We ran r²SCAN on interstitial As in MgO [Fm-3m] (remark: this charge state isn't settled) and found that its nearest-neighbour As–O distance, charge state +3 is 1.79 Å and its nearest-neighbour As–O distance, charge state -1 is 1.77 Å.
When As on Ti's site in tetragonal PbTiO3 [P4mm] is calculated with r²SCAN, the nearest-neighbour As–O distance, charge state +1 is 1.70 Å, the off-centre displacement of the As atom at charge +1 is 0.01 Å, the nearest-neighbour As–O distance, charge state -1 is 1.76 Å and the off-centre displacement of the As atom at charge -1 is 0.04 Å.
We ran HSE06 on As on O's site in wurtzite BeO [P63mc] and found that its nearest-neighbour As–O distance, charge state +5 is 1.76 Å, its off-centre displacement of the As atom at charge +5 is 1.23 Å, its nearest-neighbour As–O distance, charge state +3 is 1.87 Å, its off-centre displacement of the As atom at charge +3 is 0.42 Å, its nearest-neighbour As–Be distance, charge state +2 is 2.18 Å and its off-centre displacement of the As atom at charge +2 is 0.18 Å.
When an arsenic-for-oxygen substitution (As(O)) in rhombohedral barium titanium oxide is calculated with HSE06, the nearest-neighbour As–O distance, charge state +5 is 1.87 Å, the off-centre displacement of the As atom at charge +5 is 0.62 Å, the nearest-neighbour As–O distance, charge state +3 is 1.81 Å, the off-centre displacement of the As atom at charge +3 is 0.92 Å, the nearest-neighbour As–O distance, charge state +1 is 1.93 Å and the off-centre displacement of the As atom at charge +1 is 0.29 Å.